| Crystal | Space group | System | Functional | Remark | Result |
|---|---|---|---|---|---|
| cubic Y2O3 | Ia-3 | Ge on Y's site next to N on O's site, charge -1, spin 1/2, on the Y site with 6 O at a mean 2.28 Å, about C1 symmetry, nucleus: N with 1 Ge at 1.82 Å and 3 Y at 2.30 to 2.41 Å, part of the defect, 1.82 Å from the atom with the most spin | r2SCAN on HSE06 geometries | this charge is never the stable one; in a test radical the isotropic part was over 25% off the all-electron value | ¹⁴N Fermi contact hyperfine constant 27.6 MHz; ¹⁴N anisotropic hyperfine constant b (A∥ = a + 2b) 8.51 MHz |
| zincblende aluminum arsenide | - | H in an interstitial position paired with a vacant As site ($\mathrm{H_{i}}$–$\mathrm{Va_{As}}$), charge -2, atom: As with 4 Al at 2.44 to 2.91 Å, 2.2 Å from the defect | PBEsol ΔSCF on r2SCAN geometries | such values missed their lab check; one k-point can split like atoms by about 0.3 eV | change in arsenic 3d binding energy from its perfect-crystal value -0.97 eV |
| silanol-terminated SiO$_{2}$(101) in the α-cristobalite structure, α$_{OH}$ = 4.9 OH/nm² (single silanols only) | - | reaction O-AlMe2* + O3 → O-AlMe(OOOMe)* (oxidant's insertion; following O-H* + AlMe3 → O-AlMe2* + CH4; the grafted Al is bonded to one O and one OH of the surface), periodic surface cell, 1.63 nm² | rev-vdW-DF2//r2SCAN+rVV10 | not checked against measurements; a barrierless path may exist; a lower path may exist; one determinant describes ozone poorly | TS energy vs. separated reactants -0.59 eV; reverse activation energy 2.41 eV |
| gaseous AlCl2(NC4H8) | - | name: dichloro(pyrrolidino)aluminium | binary-encounter-Bethe (BEB) theory on G0W0 levels//ωB97X-D3(BJ) | not checked against measurements | electron energy E$_{max}$ at peak ionization cross section 71 eV |
| clean TiN(100) | - | N atom (in C10H24N3W; bonded to C and W) of the adsorbed product of the step W(NtBu)2(NMe2)2 → W(NtBu)2(NMe2)* + NMe2*, adsorption density 0.86 nm⁻² | RPBE ΔSCF on r2SCAN+rVV10 geometries | its lab check passed, but had no case like this; the product may have lower forms | N 1s binding energy (referenced to the Fermi level, calibrated to one measured line) 397.42 eV; N 1s relative binding energy (substrate line set to zero) 0.20 eV |
| amorphous In-Ga-Zn oxide (In:Ga:Zn = 3:2:1) | - | In atom (neighbours O at 2.12, 2.12, 2.14, 2.18 and 2.19 Å; nearest metal In at 3.10 Å; 3.3 Å from the defect) at interstitial H (charge +1; as a hydroxyl; nearest metals In at 2.4 Å, In at 2.6 Å, Ga at 3.0 Å, In at 3.1 Å and In at 3.3 Å) | r2SCAN ΔSCF | not checked against measurements; a learned potential made the glass; without the cell's charged background, about 0.2 eV higher per unit of positive charge | In 3d chemical shift in binding energy, referenced to the average of all In sites in the defect-free film 0.28 eV |
| Sn(NMe2)4 adsorbed on bare Pd(111) | - | molecular adsorption, coverage 0.95 nm⁻² | r2SCAN+rVV10 | partly dissociated, with a bond stretched by over 18% | shortest bond length between an Sn atom of the adsorbate and an Pd atom of the surface 2.66 Å; shortest bond length between an N atom of the adsorbate and an Pd atom of the surface 2.07 Å; largest change in Sn–N bond distance upon adsorption 0.393 Å; largest change in C–H bond distance upon adsorption 0.013 Å |
| the aqueous cleavage of the Si-O bond of Si(OSiH3)(OH)2-OSiH3 (a cluster model of SiO2) by H3PO4 | - | 6 further explicit waters, etchant at 1 mol/L, associative path | r2SCAN-D4/SMD//B3LYP-D4 | this method missed its lab check | Gibbs free energy change from the separated reactants to the product complex at 25 °C 28.9 kJ/mol |